DFT results

With RPBE-D3//r2SCAN+rVV10, we obtain for CF$_2$ adsorbate on F-modified α-cristobalite SiO$_2$(101) (F: 4.9 nm⁻²) (coverage 0.61 per nm², intact) (remark: not checked against measurements; at best metastable, as a reacted form is lower in r2SCAN+rVV10) an adsorption energy (negative if bound) of -0.14 eV.

Calculations on Mo(NMe2)4 adsorbed on hydroxylated monoclinic HfO2(-111), with 2.3 terminal OH and 2.3 bridging OH per nm² (coverage 0.76 per nm², intact) with ωB97M-V//r2SCAN+rVV10 (remark: not checked against measurements; its spin isn't that in which it was relaxed; not fully relaxed) yield an adsorption energy (negative if bound) of -2.08 eV.

Calculations on Ir(111) with adsorbed NO with r2SCAN+rVV10//rev-vdW-DF2 (remark: the same calculation in rev-vdW-DF2 missed its lab check) yield an adsorption energy (negative if bound) of -2.26 eV and a formation energy (against NH3(g), H2O(g) and H2(g)) of 2.20 eV.

Calculations on SF$_4$ adsorption on Si(100)-2×1 with a single H on each atom of every dimer (coverage 0.85 per nm², intact) with HSE06-D3//r2SCAN+rVV10 (remark: not checked against measurements; at best metastable, as a reacted form is lower in r2SCAN+rVV10) yield an adsorption energy (negative if bound) of -0.28 eV.

Calculations on MoCl$_5$(ads) on Mo$_3$Si(110) with Si termination with rev-vdW-DF2 (remark: this method missed its lab check) yield an adsorption energy (negative if bound) of -3.71 eV and a formation energy (against Mo(s), HCl(g) and H2(g)) of -4.38 eV.

With vdW-DF2, we obtain for H$_2$ adsorbed on TiN(111) with a full monolayer of NH at the next N lattice sites (coverage 1.08 per nm², intact) (remark: not checked against measurements; an idealized termination) an adsorption energy (negative if bound) of -0.07 eV.

With optB88-vdW//rev-vdW-DF2, we obtain for the ring species cyclo[CH(SiI$_3$)CHCHCHCH] adsorbed on Si-terminated IrSi(011), axes ordered b < a < c (remark: the same calculation in rev-vdW-DF2 missed its lab check) an adsorption energy (negative if bound) of -1.89 eV and a formation energy (against HI(g), SiH4(g), CH4(g) and H2(g)) of 1.82 eV.

With rev-vdW-DF2//r2SCAN+rVV10, we obtain for Ru(EtCp)2 adsorbed on hydroxylated rutile SnO2(110), with 4.7 terminal OH and 4.7 bridging OH per nm² (coverage 0.78 per nm², intact) (remark: not checked against measurements; the gap nearly closes, so it's sensitive to the cell and method; depends on the slab's thickness) an adsorption energy (negative if bound) of -0.75 eV.

With HSE06-D3//r2SCAN+rVV10, we obtain for HCOOH adsorbed on the hydroxylated (10$\bar{1}$0) surface of wurtzite ZnO carrying 3.0 terminal OH, 3.0 bridging OH and 3.0 H$_2$O per nm² (coverage 0.75 per nm², intact) (remark: not checked against measurements; at best metastable, as a reacted form is lower in r2SCAN+rVV10) an adsorption energy (negative if bound) of -0.82 eV.

With vdW-DF2, we obtain for HNEt2 adsorbed on bare cubic TaN(100), distorted (coverage 0.65 per nm², intact) (remark: the same calculation in r2SCAN+rVV10 missed its lab check; the thin slab distorts; the surface is metastable, as it has a lower form) an adsorption energy (negative if bound) of -1.22 eV.

With r2SCAN+rVV10, we obtain for SiHMe3 adsorbed on hydroxylated hexagonal La2O3(0001), with 10.0 OH per nm² (coverage 0.83 per nm², intact) (remark: not checked against measurements; one of several forms of this termination; the surface is metastable, as it has a lower form) an adsorption energy (negative if bound) of -0.54 eV.

With ωB97M-V//r2SCAN+rVV10, we obtain for OH adsorbed on Si0.5Ge0.5(100), with OH on each dimer's Si and H on its Ge, on alternate sides of the row (coverage 0.82 per nm², intact) (remark: not checked against measurements; one random arrangement of the alloy; a bond of the surface opens) an adsorption energy (negative if bound) of -3.12 eV.

Calculations on atomic Cl adsorbed on fluorinated α-Al2O3(1-102), with 8.2 terminal F and 8.2 bridging F per nm² (coverage 0.82 per nm²) with r2SCAN+rVV10 (remark: not checked against measurements; the surface is metastable, as it has a lower form; a bond of the surface opens) yield an adsorption energy (negative if bound) of -0.85 eV and an adsorption energy (against half a free Cl2 molecule) of 0.46 eV.

Calculations on clean anatase TiO$_2$(101) with adsorbed N$_2$ (coverage 0.86 per nm², intact) with ωB97M-V//r2SCAN+rVV10 yield an adsorption energy (negative if bound) of -0.33 eV.

Calculations on Mo(111) with adsorbed MoOBr$_2$ with rev-vdW-DF2 (remark: this method missed its lab check) yield an adsorption energy (negative if bound) of -6.67 eV and a formation energy (against Mo(s), HBr(g), H2O(g) and H2(g)) of -5.74 eV.

With rev-vdW-DF2, we obtain for [Al(CH$_3$CH(CH$_2$)CH$_3$)2Cl] adsorbed on the NiAl(110) slab with both Al and Ni in its terminating layer (remark: this method missed its lab check) an adsorption energy (negative if bound) of -1.54 eV and a formation energy (against Al(s), CH4(g), HCl(g) and H2(g)) of 2.47 eV.

With RPBE//rev-vdW-DF2, we obtain for Zn(C2H5)(acac) adsorbed on Ni(111) (acac: acetylacetonate) (remark: the same calculation in rev-vdW-DF2 missed its lab check; some starts fell apart, so it may be short-lived) an adsorption energy (negative if bound) of 0.49 eV and a formation energy (against Zn(s), CH4(g), H2O(g) and H2(g)) of 8.28 eV.

With HSE06-D3//r2SCAN+rVV10, we obtain for C$_2$H$_6$ on the bare MgO(100) surface (coverage 0.71 per nm², intact) an adsorption energy (negative if bound) of -0.35 eV.

Calculations on adsorbed BCl$_3$ on bare amorphous InGaZnO$_4$ (coverage 0.86 per nm², intact) with RPBE-D3//r2SCAN+rVV10 (remark: not checked against measurements; partly dissociated, with a bond stretched by over 18%; one small patch, and a learned potential made the glass; at best metastable, as a reacted form is lower in r2SCAN+rVV10) yield an adsorption energy (negative if bound) of -1.82 eV.

With RPBE//rev-vdW-DF2, we obtain for adsorbed SiH$_2$Cl$_2$ on a NiSi(111) surface terminated by nickel and silicon and already carrying 1.9 acetylacetonate ligands per square nanometer (1.54 nm² cell, acac: acetylacetonate) (remark: the same calculation in rev-vdW-DF2 missed its lab check on clean surfaces) an adsorption energy (negative if bound) of 0.55 eV.

Calculations on CO on bare beta-Si$_3$N$_4$(0001) (coverage 0.67 per nm², intact) with HSE06-D3//r2SCAN+rVV10 (remark: not checked against measurements; the surface is metastable, as it has a lower form) yield an adsorption energy (negative if bound) of -1.98 eV.

Calculations on adsorbed TMA on clean tungsten (110) (coverage 0.88 per nm², intact) with RPA@PBEsol//r2SCAN+rVV10 (remark: not checked against measurements; the RPA's k-mesh may be too coarse; counts from the monomer, though the vapour can be largely dimers; at best metastable, as a reacted form is lower in r2SCAN+rVV10) yield an adsorption energy (negative if bound) of -1.62 eV.

With rev-vdW-DF2, we obtain for NH$_3$(ads) on CoSi$_2$(111) with Si termination (remark: this method missed its lab check) an adsorption energy (negative if bound) of -0.87 eV.

Calculations on Al(CH3)3 adsorbed on Ru(0001) with optB88-vdW//rev-vdW-DF2 (remark: the same calculation in rev-vdW-DF2 missed its lab check; some starts fell apart, so it may be short-lived) yield an adsorption energy (negative if bound) of -1.74 eV and a formation energy (against Al(s), CH4(g) and H2(g)) of 0.09 eV.